DFT results

## HfTa₂Ni₂Si₃ (space group #63)
PBE results
volumetric mass density: 10.68 g/cm3
cohesive energy per atom: 6.46 eV per atom
electronic density of states at the Fermi level N(EF): 0.45 per eV per atom

## Fe(OH)₂F (space group #9)
r²SCAN results
E_form: -1.55 eV per atom

## potassium hexafluorobismuthate(V) (space group #148)
PBE results
E_form: -2.21 eV per atom

## LiMgCrF₆ (space group #102), double counting: following, kelvin: 1200
PBEsol+DMFT at 1200 K, paramagnetic results
energy gap from paramagnetic DMFT: 4.5 eV
largest dynamically screened local magnetic moment along a single axis in the paramagnetic phase (DMFT): 2.9 μB
largest equal-time local moment along one axis in DMFT: 3.02 μB

## Eu3SnI2 (space group P-3m1)
r2SCAN+U, with Eu²⁺ and U = 5 eV results
electronic band gap from Hubbard-corrected r2SCAN with 4f states included: 0.00 eV

## GdNiIr₄ (space group #47)
r²SCAN results
maximum on-site magnetic moment: 7.04 μB
saturation magnetic polarisation Js: 0.80 T
absolute value of the spin polarization at EF: 1 %
E(lowest non-FM order) − E(FM): 2 meV per magnetic atom

## Cu₃V₂F₁₂ (space group #2)
r2SCAN+U results
average volume per atom: 11.7 Å3/atom

## NaBe4P3 (space group P4/mmm)
r2SCAN+rVV10 results
total magnetic moment per atom: 0.00 μ_B/atom